Computed values

## bare anatase TiO₂(101) slab, ordered monolayer of the phosphonic acid C7H9O3P (R-PO(OH)2 → RPO3H* + H*, R = benzyl, H* on a surface anion), 5.17 molecules per nm², 2 per cell
rev-vdW-DF2 results
remark: this kind of calculation missed its lab check; such tilts were far too large; protons moved, so the layer isn't quite the equation's product
average angle between the molecular tails and the surface normal: 20.5 °

## clean RuAl(110) surface, ordered monolayer of the thiol C11H24S (R-SH → RS* + ½ H2, R = undecyl), 3.19 molecules per nm², 2 per cell
rev-vdW-DF2 results
remark: this kind of calculation missed its lab check; r2SCAN+rVV10's magnetism here may be an artefact; such tilts were far too large
average angle between the molecular tails and the surface normal: 54 °

## clean rutile SnO₂(110), ordered monolayer of the phosphonic acid C12H24F3O3P (R-PO(OH)2 → RPO3H* + H*, R = 12,12,12-trifluorododecyl, H* on a surface anion), 4.66 molecules per nm², 2 per cell
rev-vdW-DF2 results
remark: this kind of calculation missed its lab check; sensitive to the slab's thickness; such tilts were far too large; not every molecule is bonded to the surface
average angle between the molecular tails and the surface normal: 36 °

## bare Ta(110), ordered monolayer of the phosphonic acid C18H39O3P (R-PO(OH)2 → RPO3* + H2, R = octadecyl), 3.72 molecules per nm², 2 per cell
rev-vdW-DF2 results
remark: this kind of calculation missed its lab check; such tilts were far too large
average angle between the molecular tails and the surface normal: 50 °